Computed values

At the PBE0-D3(BJ)/SMD//B3LYP-D4 level, the aqueous cleavage of the Si-O bond of Si(OSiH3)2(OH)-OSiH3 (a cluster model of SiO2) by water (helped by NH4⁺) (3 further explicit waters, etchant at 1 mol/L, associative path) (remark: this method missed its lab check; in ωB97M-V/SMD it lies below a neighboring minimum, so is no barrier from that side) shows a G_rel of the 1st TS (Si–O formation with 2-fold H transfer, 25 °C, separated reactants as reference) of 81.3 kJ/mol, a free energy of the hydrogen-transfer transition state TS2 with respect to the isolated reactants at 25 °C of 78.0 kJ/mol and a ΔG(TS3, Si–O cleavage) vs. separated reactants at 25 °C of 80.0 kJ/mol.

At the r²SCAN + T-matrix and Boltzmann transport level, As on the O site in α-Ga₂O₃ in R3̄c, #167 (charge -1, no free-carrier scattering, 1e20 defects/cm³, averaged over directions) (remark: this method missed its lab check on dopants that give free carriers; the defect's scattering is probably a little low) shows a κ_L reduction at 300 K of 30 % and a 300 K thermal resistivity rise due to defects of 27 m K/kW.

According to PBEsol on r²SCAN geometries, interstitial La in a-SiN:H with 20 at.% H (charge +1, mean over cells) (remark: not checked against measurements; the glass is a bond-switching model; a lower path may be missing; the guest binds to a flaw of the glass in some cells) has an effective migration barrier over 10 Å, measured from the lowest site of 4.95 eV.

According to LAK with a full core hole on r²SCAN geometries, an O atom (neighbours Ga at 1.82 Å (which has 4 O), Ga at 1.83 Å (4 O), Zn at 2.05 Å (5 O)) in amorphous InGaZnO_x (In/Ga/Zn molar ratio 5/1/3) (defect-free, quenched sample 2, 1 eV broadening, energy scale calibrated to ZnO's measured peak) (remark: such values missed their lab check; a learned potential made the glass) has a X-ray absorption onset E_onset at the O K edge (0.25 Mb criterion) of 532.54 eV, a center of gravity of the O K-edge absorption from 528 to 548 eV of 538.61 eV and an energy position E_max of the only O K-edge XAS maximum of 536.2 eV.

At the scalar-relativistic r²SCAN level, an isolated pair of neutral Sr and Bi atoms (lowest electronic state found, spin-unrestricted) shows a net number of unpaired electrons at 2.6 Å of 1 and a net number of unpaired electrons at 2.8 Å of 1.

According to scalar-relativistic r²SCAN, the phosphorus–niobium neutral-atom pair in isolation (lowest electronic state found, spin-unrestricted) has a S² expectation value at an internuclear distance of 1.8 Å of 2.02 and a S² expectation value at an internuclear distance of 2 Å of 2.06.

At the binary-encounter-Bethe (BEB) theory on Hartree-Fock orbitals with an ωB97M-V threshold level, gaseous CuCl(NMe3) (name: chloro(trimethylamine)copper) (remark: not checked against measurements; its ionization threshold is unsure; Hartree-Fock's electronic state may differ from DFT's) shows a 10 eV total electron ionisation (EI) cross-section of 0.437 Å², a 12 eV total electron ionisation (EI) cross-section of 1.21 Å², a 15 eV total electron ionisation (EI) cross-section of 2.47 Å², a 20 eV total electron ionisation (EI) cross-section of 5.38 Å², a 30 eV total electron ionisation (EI) cross-section of 10.2 Å² and a 50 eV total electron ionisation (EI) cross-section of 14.8 Å².

At the r²SCAN + Boltzmann transport level, Pt2CuIn in P4/mmm (remark: this method missed its lab check) shows a ρ_a(673 K), phonon-limited of 20.4 uOhm cm, a ρ_ph along the c axis at 673 K of 12.1 uOhm cm and an average electrical resistivity over crystal directions at 673 K, phonon scattering only of 16.6 uOhm cm.

At the r²SCAN+rVV10 level, HfCp(NMe2)3 adsorbed on bare bixbyite In2O3(111) (coverage 0.56 per nm², intact) shows a surface deformation energy of 0.55 eV, a distortion energy of the adsorbate, E_dist,ads of 1.94 eV, an interaction energy (E_int) of the distorted fragments, adsorbate and surface of -5.19 eV and a nonlocal dispersion contribution to the adsorption energy of -1.12 eV.

According to transition-state theory on optB88-vdW//r²SCAN+rVV10, the reaction [C4H9O3P]H* + Hf(NMe2)4 → [C4H9O3P]Hf(NMe2)3* + HNMe2 (Hf(NMe2)4 = tetrakis(dimethylamido)hafnium) at a full inhibitor layer of butylphosphonic acid (bound by BuPO3H2 + OH* → PC4H10O3* + H2O; 5.6 per nm²) on Cu₂O(100) surface bearing 5.6 bridging OH groups per nm², representing the native oxide of copper (1.43 nm² cell, gas at 10 Pa) (remark: not checked against measurements; from a constrained structure, not a true saddle; the final products' energy is unknown; with estimated vibrations) has a lg(r_net / s⁻¹) per site, competing pathways excluded, T = 150 °C of -64.6, a lg(r_net / s⁻¹) per site, competing pathways excluded, T = 250 °C of -53.3 and a lg(r_net / s⁻¹) per site, competing pathways excluded, T = 350 °C of -45.6.

At the HSE06 on r²SCAN geometries level, B on Ge's site at the perfect screw dislocation in Ge in Fd3̄m, #227 (Burgers vector 1/2⟨110⟩, line along ⟨110⟩, core structure: glide set, reconstructed with a double period, one defect per 16.1 Å of line) (remark: the same calculation in r2SCAN missed its lab check in Si; an electronic state is unsure) shows a binding energy to the dislocation (positive = attractive) at a Fermi level 0.17 eV above the VBM of 0.07 eV and a binding energy to the dislocation (positive = attractive) at a Fermi level 0.42 eV above the VBM of 0.07 eV.

According to transition-state theory on rev-vdW-DF2//r²SCAN+rVV10, the reaction O-H* + SiMe2(nBu)(NMe2) → O-SiMe2(nBu)* + HNMe2 (SiMe2(nBu)(NMe2) = butyl(dimethylamino)dimethylsilane) on a-SiO₂ (4.1 OH/nm²) (1.45 nm² cell, gas at 10 Pa) (remark: this method missed its lab check on sticking probabilities; one patch of a glass that a learned potential made; the slab has a lower form; with estimated vibrations) has a lg(r_net / s⁻¹) per site, competing pathways excluded, T = 150 °C of 1.2, a lg(r_net / s⁻¹) per site, competing pathways excluded, T = 250 °C of 0.3, a lg(r_net / s⁻¹) per site, competing pathways excluded, T = 350 °C of -0.4 and a lg(r_net / s⁻¹) per site, competing pathways excluded, T = 450 °C of -0.8.

At the DD-RSH-CAM level, Li on the Zn site in wurtzite ZnO (remark: a lower state may be missing; this method missed its lab check on levels) shows a full width at half maximum of the emission band at 300 K for electron capture at charge 0 of 0.69 eV.

At the CCSD(T) with measured sublimation enthalpies level, the reaction RuCl₄(g) + 2/3 Al(CH₃)₃(g) → Ru(s) + 2/3 AlCl₃(g) + 2 CH₃Cl(g) shows a 298 K reaction enthalpy of -4.42 eV.

According to DFT-r2SCAN, an In atom (neighbours O at 2.05, 2.06, 2.13 and 2.39 Å; H at 1.91 Å; nearest metal Zn at 3.17 Å; 1.86 Å from the defect) at an O vacancy holding one H (charge +1; as H on metal; the missing O was bonded to 3 In and 1 Ga; nearest metals In at 1.9 Å, In at 2.1 Å, Ga at 2.4 Å, In at 2.4 Å and Ga at 3.3 Å) in InGaZnO₄ (amorphous) (remark: not checked against measurements; a learned potential made the glass; includes a lasting rearrangement of the glass; without the cell's charged background, about 0.2 eV higher per unit of positive charge; with the core hole its sign may differ) has an initial-state In 1s core-level shift (CLS) from the mean In binding energy in the defect-free film of 0.45 eV and an In 1s BE shift (initial state only, same atom, defective minus pristine) of 0.56 eV.

According to DFT-HSE06, a native C interstitial in 3C-SiC in F4̄3m, #216 (3C polytype, charge +1, spin 1/2, about D2 symmetry, nucleus: Si with 4 C at 1.86 to 1.89 Å, 4.4 Å from the atom with the most spin, mean of 4 alike) (remark: the isotropic part lacks core polarization) has an A_iso(²⁹Si) of -14.2 MHz and an axial spin-dipolar term b of the ²⁹Si A-tensor (A∥ = a_iso + 2b) of -1.56 MHz.

According to r²SCAN+rVV10, the band of the antisymmetric N-H stretch of weakly hydrogen-bonded NH2 bonded to Si (one mode per cell) at the reacting site after the step N-H* + SiMe2(NMe2)2 → N-SiMe2(NMe2)* + HNMe2 on β-Si₃N₄(0001) with surface densities of 6.0 nm⁻² for NH₂ and 6.0 nm⁻² for NH (1.5 nm² cell) (remark: the product may have lower forms) has a mean bond distance of the stretching bonds of 1.009 Å and a Cartesian spring constant between the bonded atoms along the internuclear axis of 42.6 eV/Å².

At the PBE0-D3(BJ)//ωB97X-D3(BJ) level, the addition channel of the gas-phase OsO₄ + HCl reaction leading to OsO₃(OH)Cl (remark: not checked against measurements) shows a ΔH‡ (298 K, singlet path, vs. separated reactants) of 78.2 kJ/mol.

At the HSE06 on r²SCAN geometries level, an In atom (with a share of the trapped electrons; neighbours O at 2.04, 2.10 and 2.13 Å; nearest metal Ga at 2.50 Å; 3.95 Å from the defect) at interstitial H (charge -1; as a hydroxyl; nearest metals Ga at 2.5 Å, Ga at 2.5 Å, In at 2.5 Å, In at 2.6 Å and In at 2.7 Å) in amorphous InGaO_x (In/Ga = 3/1) (remark: such values missed their lab check, which had only other elements; a learned potential made the glass; metals trap two of the electrons, and in HSE06 such forms are almost never as stable as charge +1) shows a ¹¹⁵In nuclear quadrupole coupling constant (C_Q) of 376 MHz and a quadrupolar asymmetry of 0.75.

At the rev-vdW-DF2 level, BH₂F on Mo(110) with 23.2 preadsorbed B atoms per nm² (1.12 nm² cell) (remark: a bond is so stretched that an adsorbate may be little more than its pieces) shows a net QTAIM charge on the adsorbate of -0.29 e, a work-function difference between the surface with and without the adsorbate of 0.05 eV and a largest harmonic frequency of the adsorbed species of 2520 cm⁻¹.

At the DFT-r2SCAN level, the coherent Rh(111)/Ru(0001) interface doped with Mn (one solute atom per 0.75 nm², matched at 1:1 surface cells, rotated by 0°, Ru strained by -0.6% and -0.6%) (remark: not checked against measurements; an idealized interface, with no sites tried inside the Ru; the host has moments that may be an artifact; the conductor would break within itself first) shows a free-surface segregation energy E_seg (substitutional site in bulk Rh → Ru fracture surface, negative if bound) of 0.74 eV.

At the optB88-vdW//r²SCAN+rVV10 level, WCl5 adsorbed on a full inhibitor layer of butanethiol (bound by BuSH → C4H9* + S* + ½ H2; 2.7 per nm²), less one molecule per cell, on clean W(110) (1.48 nm² cell) (remark: not checked against measurements) shows an adsorption energy of the intact molecule, negative when bound of -4.59 eV.

According to r²SCAN + Landauer transport, the Σ3 (44-5)/(-2-27)[1-10] asymmetric tilt grain boundary in fcc Cu (remark: this method missed its lab check) has a specific resistance of 0.120 fΩ m², a mean electron reflectance with the (445̄) grain as the incident side of 11.2 %, a mean electron reflectance with the (2̄2̄7) grain as the incident side of 12.6 % and a Landauer conductance per unit cross-sectional area of 0.9908 ×10¹⁵ S/m².

According to r²SCAN with a full core hole, an O atom (neighbours In at 2.06 Å (which has 5 O), In at 2.08 Å (6 O), In at 2.13 Å (5 O)) in amorphous In-Ga-Zn oxide (In:Ga:Zn = 10:1:1) (defect-free, quenched sample 1, 1 eV broadening, energy scale calibrated to ZnO's measured peak) (remark: not checked against measurements; a learned potential made the glass) has an O K-edge absorption cross section at the 1st of 3 peaks of 1.18 Mb, a σ_peak (O K-edge, 2nd of 3 peaks) of 0.73 Mb and an O K-edge XAS peak height (absolute cross section, 3rd of 3 peaks) of 0.50 Mb.

At the r²SCAN+rVV10 level, wurtzite GaN with La on 8.33% of the cation sites (stress-free, one quasi-random Ga44La4N48 cell, uniform polarization reversal through the layered hexagonal structure) shows a V_TS per cation of 23.79 Å^3, a c/a ratio at the saddle point of 1.427 and a calculated energy gap (at the transition state) of 1.67 eV.

At the DFT-PBEsol level, Rh4 cluster adsorbed on clean RuO₂(110) (lowest heaped or upright form) (remark: the slab's magnetism may be an artefact) shows a smallest Rh-Rh separation within the cluster of 2.42 Å, a closest contact with a surface O atom of 1.94 Å, a sum of the Bader charges of the cluster atoms of 1.04 e, a cluster net spin magnetic moment from Hirshfeld analysis of 0.1 μB and an E_adh (vs. isolated cluster at its as-adsorbed geometry, positive if bound) of 7.35 eV.

According to HSE06 on r²SCAN geometries, a Zn atom (bonded to 4 O; 3.76 Å from the defect) at an O vacancy (charge +2; the missing O was bonded to 1 Ga and 2 Zn; nearest metals Zn at 2.4 Å, Zn at 2.6 Å, Ga at 2.8 Å, Ga at 3.4 Å and Ga at 3.4 Å) in amorphous In-Ga-Zn oxide (In:Ga:Zn = 1:3:2) (remark: such values missed their lab check; a learned potential made the glass) has a nuclear quadrupole coupling constant C_Q of ⁶⁷Zn of 21.9 MHz.

According to RPBE//r²SCAN+rVV10, the reaction C2H2(g) → C2H2* (addition to dangling bonds; one C atom bonds to each site) at two top atoms that surface each other across a trough (bare Si and bare Si) on otherwise H-passivated Si(110) surface (1.25 nm² cell) (remark: not checked against measurements; its electronic state is in doubt) has an E_ads of the unreacted molecule (negative = bound) of 0.08 eV.

According to DLPNO-CCSD(T)/CBS//B3LYP-D4 plus ωB97M-V/SMD solvation, the wet-etch step in which liquid water breaks the Si-H bond of the silicon model cluster Si(SiH₃)(OH)₂-H (3 further explicit waters, in pure water, associative path) (remark: this method missed its lab check) has a free energy of the pre-reaction complex with respect to the isolated reactants at 25 °C of 12.1 kJ/mol, a relative Gibbs energy of the intermediate adduct (25 °C, separated reactants taken as zero) of 100.2 kJ/mol, a Gibbs free energy ΔG at 25 °C of the second transition state, in which the Si–H bond breaks and hydrogen is transferred, referenced to infinitely separated reactants of 106.2 kJ/mol and a Gibbs free energy of the product complex relative to the separated reactants at 25 °C of -72.0 kJ/mol.

At the scalar-relativistic MP2 level, the titanium–krypton neutral-atom pair in isolation (lowest electronic state found, classical scattering by the repulsive part of the potential, by centre-of-mass energy) (remark: not checked against measurements) shows a transport cross section at 100 eV of 4.20 Å², a transport cross section at 300 eV of 2.49 Å² and a transport cross section at 1000 eV of 1.24 Å².

According to ωB97M-V/SMD//B3LYP-D4, the third transition state in the aqueous cleavage of the B-O bond of B(OH)2-OSi(OH)3 (a cluster model of borosilicate glass) by water (helped by H2PO4⁻) (3 further explicit waters, etchant at 1 mol/L, associative path; at this point: B-O breaks and H transfer) has a bond order (Wiberg) of the B–O linkage to the departing fragment of 0.56, an IAO charge on the central B atom of 0.89 e and a charge of the departing O atom in the intrinsic atomic orbital basis of -0.85 e.

At the r²SCAN+rVV10 level, monoclinic (P21/c) HfO2 with Ti on 6.25% of the cation sites (clamped to the polar phase's (001) plane at -2% biaxial strain, in its own lowest orientation, one quasi-random Hf30Ti2O64 cell) (remark: not checked against measurements) shows a mean static k value at fixed strain of 17.6, a static permittivity normal to the film at fixed strain, with its long axis along the film's normal and its twofold axis in the film's plane of 15.0, a direction-averaged optical permittivity of 4.75, an ε_min^S (static, smallest principal value) of 14.4, a middle principal static relative permittivity at fixed strain of 18.7 and a maximum principal value of the clamped static dielectric tensor (constant strain) of 19.7.